DFT results

- AgBSe2 [I-42d]: PBEsol average high-frequency dielectric constant 9.376, long-wavelength refractive index n∞ averaged over polarisation directions 3.062
- BeSe2 [Pa-3]: r2SCAN+D3(BJ)-ATM (remark: doubtful) average high-frequency dielectric constant 10.83, long-wavelength refractive index n∞ averaged over polarisation directions 3.291
- BaBiAsO6 [P312]: AM05 average high-frequency dielectric constant 4.071, long-wavelength refractive index n∞ averaged over polarisation directions 2.018, linear birefringence (e-ray index minus o-ray index) -0.314
- β-lutetium disilicate, at 16 GPa: AM05 average high-frequency dielectric constant 3.368, long-wavelength refractive index n∞ averaged over polarisation directions 1.835 [experiment: Lu2Si2O7 (C2/m): refractive index = 1.74 (Ce-doped)]
- MgZn2AsClI2 [Pm]: r2SCAN average high-frequency dielectric constant 4.703, long-wavelength refractive index n∞ averaged over polarisation directions 2.169
- PbSi7C8 [P-4m2]: PBEsol (remark: doubtful) average high-frequency dielectric constant 7.891, κl,avg (300 K) 130.0 W/m-K, κph(300 K) perpendicular to the c axis 179.8 W/m-K, κL along the c axis at 300 K 30.33 W/m-K, direction-averaged lattice contribution to the thermal conductivity at 300 K with every element isotopically pure 143.8 W/m-K, long-wavelength refractive index n∞ averaged over polarisation directions 2.809
- LaYO2Te [I4mm]: r2SCAN+D3(BJ) average high-frequency dielectric constant 6.324, long-wavelength refractive index n∞ averaged over polarisation directions 2.515, linear birefringence (e-ray index minus o-ray index) -0.245
- FrRb2Ag3As2 [R-3m]: PBEsol (remark: doubtful) average high-frequency dielectric constant 8.052, long-wavelength refractive index n∞ averaged over polarisation directions 2.837